Within PBEsol, Ge₃C (P4̄m2) is found to have a lowest optical-branch frequency at the BZ center (negative for an imaginary mode) of 58.16 cm-1.
MoSi₃C₄ (P3m1) was studied in PET-OMAD-S (machine-learned potential), where its elastic tensor component C44 equals 66.82 GPa, its νH equals 0.288, its aggregate compressional wave velocity VP equals 9.066 km/s, its polycrystalline transverse sound velocity equals 4.950 km/s and its elastic Debye temperature θD equals 741.5 K.
Pb₄HgSnSe₆ (P3̄m1) was studied in PBE (remark: doubtful: the gap is so narrow that the bands may be inverted), where its electron effective mass equals 0.13 m_0.
Within MACE-MPA-0 (machine-learned potential), Pt₂PdNiSi₄ (Pm) is found to have a bulk modulus B of 163 GPa.
Within PBE+U, FeCr₂BiO₈ (P3̄m1) is found to have a ΔHf of -1.6 eV atom⁻¹.
ScGa₃O₆ (R3) was studied in PBE, where its electron effective mass equals 0.31 m_0.
ε-InSe (P-6m2) (+2% biaxial strain in the (0001) plane, other dimensions held) was studied in PBE+D3(BJ), where its mean nearest-neighbour distance equals 2.677 angstrom, its shortest Se nearest-neighbour distance equals 2.677 angstrom and its largest Se–ligand distance in the first coordination shell equals 2.677 angstrom.
GeSi₂O₆ (C222) (+1.6% (001) biaxial strain) was studied in PBE (remark: doubtful: it includes the strain energy of another functional's geometry), where its energy difference ΔE with respect to the unstrained lattice equals -1.981 meV/atom.
Experimentally, unstrained AlN (2H, P63mc) has a band gap of 6.2 eV (direct). Within PBE, AlN (P6₃mc) (fixed NbN cell) is found to have a computed bandgap energy of 2.2 eV.
BaAl2HfO6 (P4/mmm) was studied in PBEsol, where its volume per atom equals 10 Å³ per atom.
Within PBE+D3(BJ), MoSeTe (P63mc) is found to have a bulk modulus B of 53 GPa.
TaMoS4 (P-6m2) (+3% biaxial strain in the (0001) plane) was studied in PBE+D3(BJ), where its density of states N(E) averaged over approximately EF ± 0.2 eV equals 0.409 states/eV per atom, its energy difference ΔE with respect to the unstrained lattice equals 25.44 meV/atom and its average in-plane stress (σxx + σyy)/2 (tensile > 0) equals 7.371 GPa.